With DFT (LDA), we obtain for SrIr2O6 (space group P-31m) a magnetic moment per atom of 0.2 μB per atom.
Calculations on HfV2PtS8 (space group C2/m) (lattice parameters set to HfSn2PtS8 values) with vdW-DF-cx yield a magnetic moment per atom of 0.2 μB per atom.
With rev-vdW-DF2, we obtain for MoPd6Al (space group P4/mmm) a magnetic moment per atom of 0.1 μB per atom.
With DFT-r2SCAN, we obtain for alpha-O (space group C2/m) (under 6 GPa pressure) a magnetic moment per atom of 1.0 μB per atom.
Calculations on Sr2Co2GaGe (space group P4mm) (lattice parameters set to Sr2Ir2GaGe values) with DFT-r2SCAN yield a magnetic moment per atom of 0.2 μB per atom.
With DFT-HSE06, we obtain for Fe2BC (space group Amm2) a magnetic moment per atom of 1.6 μB per atom.
With DFT-r2SCAN, we obtain for NiVF6 (space group R-3) (lattice parameters set to NiWF6 values) a magnetic moment per atom of 0.4 μB per atom.
Calculations on TiMnPt2 (space group I4/mmm) with DFT-HSE06 yield a magnetic moment per atom of 1.2 μB per atom.
With BLYP, we obtain for Co4PtNi (space group P6/mmm) (under 12 GPa pressure) a magnetic moment per atom of 1.3 μB per atom.
Calculations on Fe2Pd3Zn (space group P4/mmm) with DFT-PBEsol yield a magnetic moment per atom of 1.1 μB per atom.
Calculations on Co4Ni (space group I4/m) with DFT-HSE06 (remark: doubtful: the cell isn't fully relaxed) yield a magnetic moment per atom of 1.7 μB per atom.
Calculations on VTiS3Se (space group P3m1) with rVV10 yield a magnetic moment per atom of 0.2 μB per atom.
Calculations on Re3Se4Te2 (space group P-3m1) with DFT (LDA) yield a magnetic moment per atom of 0.3 μB per atom.
Calculations on Mn2GaSi (space group Immm) with DFT-HSE06 yield a magnetic moment per atom of 2.0 μB per atom.
Calculations on Hf2TiMnAl3 (space group P6mm) (uniaxial strain ∥ [11-20]: -1%) with DFT-r2SCAN (remark: doubtful) yield a magnetic moment per atom of 0.3 μB per atom.
With DFT-r2SCAN, we obtain for L12 FePt3 ((001) biaxial strain, ε = +1.6%) (remark: not the ground state) a magnetic moment per atom of 1.2 μB per atom. Measurements on unstrained FePt3 (disordered fcc, Fm-3m) find a saturation moment per atom of 1 μB (disordered by cold working, low temperature).